Calculated properties

r²SCAN+rVV10 gives the band of the rock of CH3 bonded to N (the highest in wavenumber of 4 such; 2 modes per cell) at the reacting site after the step N-H* + HfCp(NMe2)3 → N-Hf(C5H5)(NMe2)2* + HNMe2 on β-Si3N4(0001) with 6.0 NH2 and 6.0 NH per nm² (1.5 nm² cell) (remark: such values missed their lab check in r2SCAN+rVV10; the product may have lower forms) a harmonic band position averaged over modes with intensities as weights of 1265 cm^-1. r²SCAN gives S at the fcc Cu Σ13(510)[001] STGB (Cu-site substitution, solute areal density 1.02 nm⁻²) a nearest-neighbor S-Cu distance (shortest) of 2.28 Å, a Bader charge qB of the S impurity of -0.78 e and a grain boundary expansion relative to the clean boundary, measured along the boundary normal of 0.01 Å. rev-vdW-DF2 predicts that the band of the Si-H stretch of SiH bonded to three Si (one mode per cell) at the reacting site after the step GeH4(g) → GeH3* + H* (at the two atoms of one dimer (bare Si and bare Si)) on clean Si(001)-2×1 (2.4 nm² cell) (remark: the product may have lower forms) has a wave number (harmonic) of 2080 cm^-1. r²SCAN+rVV10 predicts that a 2-atom Ru cluster on bare monoclinic ZrO2(-111) (lowest form found, unreacted with the surface) (remark: this method missed its lab check; rests on an intact structure that is metastable against reacting with the surface) has an energy gain per atom on clustering of isolated adatoms (positive if clustering is favourable) of 0.78 eV and a binding energy of one atom to the rest of the adsorbed cluster, relative to an isolated adatom (positive if bound) of 1.56 eV.